Calculated properties

## Ti2AgNdO6 (space group Cmcm, no. 63)
r2SCAN results
density ρ: 6.43 g/cm^3
formation energy ΔEcp relative to the most competing phases: 26 meV/atom

## MgBi2Te3I2 (space group P-3m1, no. 164)
HSE06 results
theoretical direct gap Eg^dir: 1.68 eV

## K3Au3Sb2 (space group R-3m)
HSE06 results
theoretical band gap: 1.47 eV

## delta-aluminum oxide hydroxide (space group Pmn2_1, no. 31)
r2SCAN results
clamped-ion permittivity ε∞ computed with the r2SCAN functional: 3.04

## hafnium oxysulfide (HfOS) (space group P2_13, no. 198)
r²SCAN+rVV10 results
electron effective mass for density of states calculations: 4.20 m₀
m*e along the lightest axis: 1.23 m₀
heaviest principal electron mass: 1.23 m₀
vertical energy gap from the conduction band edge to the next band up: 0.10 eV
DOS effective mass md* for holes: 2.45 m₀
hole effective mass in the lightest direction: 1.26 m₀

## tellurantimony (antimony tritelluride), temperature: 600, doping: 21
a constant relaxation time in r²SCAN with spin-orbit coupling results
Seebeck coefficient at 600 K and an electron concentration of 10²¹ cm⁻³ in the constant relaxation time approximation: -87 uV/K
Seebeck coefficient at 600 K and a hole concentration of 10²¹ cm⁻³ in the constant relaxation time approximation: 61 uV/K

## ZnCuSb (space group F-43m, no. 216)
r2SCAN results
theoretical band gap: 0.00 eV

## MoWN4 (space group P-6m2, no. 187)
r2SCAN results
heat of formation: -0.36 eV/atom

## Ta2TiSrS6 (space group P-31m, no. 162)
r2SCAN results
⟨σ_abs⟩/V over the 700–1350 nm band for a small sphere in H₂O: 12.1 μm² per μm³
⟨σ_abs⟩/V over the 400–700 nm band for a small sphere in H₂O: 23.0 μm² per μm³

## LiTi2In3 (space group P4/mmm)
r2SCAN results
V/N: 18.7 Å^3/atom

## tantalum dioxide fluoride (TaO2F) (space group P4/mmm, no. 123)
r²SCAN+rVV10 results
heat of formation: -3.13 eV/atom

## GeF3 (space group P2_1/c, no. 14)
r2SCAN results
theoretical direct gap Eg^dir: 4.52 eV

## OsPdAs2Se2 (space group P2_1, no. 4)
HSE06 results
theoretical direct gap Eg^dir: 0.98 eV

## YP12I3 (space group P-1, no. 2)
HSE06 results
theoretical band gap: 0.53 eV

## TiNd2S5 (space group Pbam, no. 55)
r2SCAN results
heat of formation: -2.01 eV/atom

## RhCuBe2 (space group Fm-3m)
isotropic Eliashberg theory in PBEsol results
superconducting Tc within the isotropic approximation to Eliashberg theory: 0.0 K

## Zr2COI2 (space group P2/c, no. 13)
r²SCAN+D4 results
electron effective mass for density of states calculations: 1.53 m₀
smallest splitting between the lowest and next conduction bands near the conduction band minimum: 0.56 eV
m*e along the lightest axis: 0.37 m₀
vertical energy gap from the conduction band edge to the next band up: 0.64 eV
DOS effective mass md* for holes: 1.28 m₀
smallest separation ΔE_min to the next band for near-edge hole states: 0.37 eV

## NbSe2Cl2 (space group P-1, no. 2)
r²SCAN+rVV10 results
density ρ: 4.49 g/cm^3
formation energy ΔEcp relative to the most competing phases: -9 meV/atom
energy of cohesion: 4.13 eV/atom

## In2TaMoS4 (space group P-6m2)
r²SCAN, for the best-conducting or the mean polarisation results
lowest plasmon resonance energy (max-conductivity or avg. polarization): 1.90 eV

## Bi2Ca2Ba (space group Cmc2_1, no. 36)
r²SCAN+rVV10 results
frequency of the highest optical mode at q = 0 neglecting LO–TO splitting: 226 1/cm
ν (strongest IR line): 133 1/cm
relative contribution of the strongest band to the total infrared intensity: 31 %
integrated intensity of the strongest infrared band: 302 km/mol per formula unit
volume-normalised total infrared band strength: 5.21 km/mol per Å³

## MgHgCd (space group I4mm)
r2SCAN results
net spin moment: 0.00 μB/atom

## Ba5O4(O2) (space group I4mm)
r2SCAN results
V/N: 20.5 Å^3/atom

## CaMgHg2 (space group Fm-3m)
r²SCAN, from the optical spectrum results
intraband plasma frequency: 7.18 eV

## platinic iodide (PtI4) (space group Cmmm, no. 65)
HSE06 results
theoretical band gap: 0.00 eV

## BiMgCaSb (space group P4/nmm, no. 129)
r²SCAN+rVV10 results
V/N: 28.6 Å^3/atom

## ZrCuGa (space group P-6m2)
r2SCAN results
density ρ: 7.53 g/cm^3
energy of cohesion: 4.65 eV/atom
Fermi-level density of states: 0.243 per eV per atom

## phase III nitrate of potash
r2SCAN results
theoretical band gap: 3.62 eV

## Cu2TiP2 (space group P-3m1, no. 164)
r2SCAN results
heat of formation: -0.60 eV/atom

## CsThAu4 (space group P6/mmm)
r2SCAN results
theoretical band gap: 0.00 eV

## zinc-blende aluminium antimonide
r²SCAN+rVV10 results
electron effective mass for density of states calculations: 1.39 m₀
m*e along the lightest axis: 0.35 m₀
heaviest principal electron mass: 0.35 m₀
vertical energy gap from the conduction band edge to the next band up: 0.39 eV
DOS effective mass md* for holes: 1.39 m₀
hole effective mass in the lightest direction: 0.38 m₀
experiment: electron mass = 0.3 m_e (approximate), hole mass = 0.4 m_e

## double perovskite IrLuBa2O6
r²SCAN, for the best-conducting or the mean polarisation results
lowest plasmon resonance energy (max-conductivity or avg. polarization): 0.95 eV

## Li2BaP2 (space group I4/mmm)
r²SCAN+rVV10, without spin-orbit coupling, averaged at 300 K results
average hole effective mass: 0.58 m₀